Compound, System, Theory, Remark, Result
a-In-Ga-O (cation ratio In:Ga = 1:2), "O atom (bonded to 1 In and 2 Ga; 3.88 Å from the defect) at an O vacancy (charge +2; the missing O was bonded to 2 In and 1 Ga; nearest metals Ga at 2.1 Å, In at 2.4 Å, In at 2.7 Å, Ga at 3.0 Å and Ga at 3.4 Å)", HSE06 on r2SCAN geometries, such values missed their lab check; a learned potential made the glass, ¹⁷O QCC (C_Q) -5.97 MHz
a-In-Zn-O (cation ratio In:Zn = 2:1), "O atom (bonded to 4 In; 2.46 Å from the defect) at interstitial H (charge -1; as H on metal; nearest metals In at 1.9 Å, In at 1.9 Å, In at 3.0 Å, In at 3.1 Å and In at 3.4 Å)", LAK on r2SCAN geometries, such values missed their lab check; a learned potential made the glass; the structure isn't a minimum in HSE06; usually not the lowest form at this charge, ¹⁷O QCC (C_Q) -1.88 MHz
low-density non-crystalline InGaZnO4 (mass density 5.53 g/cm³), "O atom (bonded to 1 In and 3 Zn; 3.90 Å from the defect) at an O vacancy (charge +2; the missing O was bonded to 1 Ga and 3 Zn; nearest metals Ga at 2.3 Å, Zn at 2.6 Å, Zn at 3.1 Å, Zn at 3.5 Å and Ga at 3.6 Å)", r2SCAN meta-GGA, "such values missed their lab check; a learned potential made the glass; the sign means little, as η is near 1", ¹⁷O QCC (C_Q) 3.25 MHz; asymmetry parameter η of the electric field gradient tensor 0.93
amorphous phase of In-Ga-Zn-O with 2:1:3 cation stoichiometry, "O atom (bonded to 3 In and 1 Zn; 2.56 Å from the defect) at interstitial H (charge +1; as a hydroxyl; nearest metals Ga at 2.4 Å, In at 2.6 Å, In at 2.7 Å, In at 2.8 Å and In at 3.1 Å)", LAK on r2SCAN geometries, such values missed their lab check; a learned potential made the glass, ¹⁷O QCC (C_Q) -1.98 MHz
amorphous phase of In-Ga-Zn-O with 1:1:4 cation stoichiometry, "O atom (neighbours Zn at 2.02 Å (which has 5 O), Zn at 2.04 Å (4 O), In at 2.11 Å (4 O), Zn at 2.19 Å (6 O); 2.56 Å from the defect) at interstitial H (charge -1; as H on metal; nearest metals Zn at 1.7 Å, In at 1.8 Å, Zn at 2.6 Å, Ga at 3.2 Å and Zn at 3.2 Å)", HSE06 on r2SCAN geometries, such values missed their lab check; a learned potential made the glass; usually not the lowest form at this charge, ¹⁷O QCC (C_Q) 3.54 MHz; asymmetry parameter η of the electric field gradient tensor 0.83
amorphous phase of In-Ga-Zn-O with 1:1:2 cation stoichiometry, "O atom (bonded to 1 Ga and 2 Zn; 2.75 Å from the defect) at an O vacancy (charge +2; the missing O was bonded to 1 In and 3 Zn; nearest metals In at 2.1 Å, Zn at 2.3 Å, Zn at 2.5 Å, Zn at 2.8 Å and Ga at 3.4 Å)", HSE06 on r2SCAN geometries, such values missed their lab check; a learned potential made the glass, ¹⁷O QCC (C_Q) 5.15 MHz
amorphous In-Ga oxide (In:Ga = 2:1), "O atom (neighbours Ga at 1.88 Å (which has 4 O), Ga at 1.90 Å (4 O), In at 2.13 Å (5 O); 2.63 Å from the defect) at interstitial H (charge -1; as H on metal; nearest metals In at 1.9 Å, Ga at 2.4 Å, In at 2.6 Å, Ga at 2.9 Å and In at 3.0 Å)", HSE06 on r2SCAN geometries, such values missed their lab check; a learned potential made the glass; usually not the lowest form at this charge, ¹⁷O QCC (C_Q) -4.39 MHz; asymmetry parameter η of the electric field gradient tensor 0.45
amorphous phase of In-Ga-Zn-O with 4:2:3 cation stoichiometry, "O atom (bonded to 3 In and 1 Zn; 3.06 Å from the defect) at interstitial H (charge +1; as a hydroxyl; nearest metals Ga at 2.4 Å, In at 2.7 Å, Ga at 2.8 Å, In at 2.8 Å and In at 2.8 Å)", r2SCAN meta-GGA, such values missed their lab check; a learned potential made the glass, ¹⁷O QCC (C_Q) 2.16 MHz; asymmetry parameter η of the electric field gradient tensor 0.45
amorphous Ga-Zn oxide (Ga:Zn = 2:1), "O atom (bonded to 1 Ga and 2 Zn at 1.81 to 1.94 Å), defect-free, quenched sample 1", r2SCAN meta-GGA, such values missed their lab check; a learned potential made the glass, ¹⁷O QCC (C_Q) 5.13 MHz; asymmetry parameter η of the electric field gradient tensor 0.76
a-In-Zn-O (cation ratio In:Zn = 1:2), "O atom (bonded to 1 In and 3 Zn at 1.95 to 2.27 Å) (the lower in coupling of 2 such), defect-free, melt-quenched sample 2", LAK on r2SCAN geometries, such values missed their lab check; a learned potential made the glass, ¹⁷O QCC (C_Q) -2.22 MHz
amorphous In-Ga-Zn oxide (In:Ga:Zn = 5:1:6), "O atom (neighbours In at 2.11 Å (which has 5 O), In at 2.24 Å (6 O), In at 2.25 Å (5 O), In at 2.26 Å (5 O); 3.46 Å from the defect) at interstitial H (charge -1; as H on metal; nearest metals In at 1.9 Å, In at 2.0 Å, In at 2.2 Å, Zn at 2.9 Å and In at 3.5 Å)", r2SCAN meta-GGA, such values missed their lab check; a learned potential made the glass; usually not the lowest form at this charge; includes a lasting rearrangement of the glass, ¹⁷O QCC (C_Q) -2.16 MHz; asymmetry parameter η of the electric field gradient tensor 0.83
amorphous In-Zn oxide (In:Zn = 1:1), "O atom (bonded to 3 In and 1 Zn; 3.76 Å from the defect) at interstitial H (charge -1; as H on metal; nearest metals In at 1.8 Å, Zn at 2.3 Å, Zn at 2.6 Å, Zn at 2.7 Å and In at 3.2 Å)", r2SCAN meta-GGA, such values missed their lab check; a learned potential made the glass; usually not the lowest form at this charge, ¹⁷O QCC (C_Q) 3.93 MHz; asymmetry parameter η of the electric field gradient tensor 0.63